First-principles data

Formula & System & Method & Remark & Infrared intensity (per cell, field normal to the surface) [km/mol] \\
\hline
a-SiO$_2$ (4.1 OH/nm²) & band of the antisymmetric C-H stretch of CH2 bonded to C and N (the higher in wavenumber of 2 such; one mode per cell) at the reacting site before the step O-H* + (O)2Hf(NEtMe)2* → (O)3Hf(NEtMe)* + HNEtMe (earlier: Hf(NEtMe)4 binds at O-H and loses NEtMe as HNEtMe, then the grafted group loses NEtMe as HNEtMe to another O-H), 1.5 nm² cell & r2SCAN+rVV10 & not checked against measurements; one small patch, and a learned potential made the glass & 0.7 \\
hydrogen-terminated silicon (100)-(2×1) with one hydrogen atom at each end of every dimer & band of the rock of CH3 bonded to C (mixed with the motion of the slab's own bonds; skeletal bend at Mo bonded to three N and Si; the 5th highest in wavenumber of 5 such; one mode per cell) at the reacting site after the step Si-H* + Mo(NtBu)2(NMe2)2 → Si-Mo(NtBu)2(NMe2)* + HNMe2, 1.2 nm² cell & r2SCAN+rVV10 & not checked against measurements; the product may have lower forms; less sure, as it couples to atoms that were held & 0.3 \\
β-Si3N4(0001) with 6.0 OH and 6.0 NH per nm² & band of the bend of OH bonded to Si (3 modes per cell) at the reacting site before the step O-H* + HfCl4 → O-HfCl3* + HCl, 1.5 nm² cell & rev-vdW-DF2 & not checked against measurements & 76 \\